First-principles data

Compound, Case, Method, Remark, Result
ruthenium–iodine neutral-atom pair in isolation, energetically most favorable electronic state identified, scalar-relativistic r²SCAN, -, HOMO energy at 1.4 Å -4.77 eV; HOMO energy at 1.5 Å -4.67 eV; HOMO energy at 1.6 Å -5.27 eV; HOMO energy at 1.8 Å -5.04 eV; HOMO energy at 2 Å -4.84 eV; HOMO energy at 2.2 Å -4.76 eV
the gas-phase reaction SnCl3(NEtMe) → SnCl3(NHMe) + C2H4, -, transition-state theory on ωB97M(2)//PBE0-D3(BJ), not checked against measurements, "log10 of the first-order rate coefficient at the high-pressure limit, in s⁻¹, at 200 °C -18.2; log10 of the first-order rate coefficient at the high-pressure limit, in s⁻¹, at 300 °C -12.6; log10 of the first-order rate coefficient at the high-pressure limit, in s⁻¹, at 400 °C -8.7"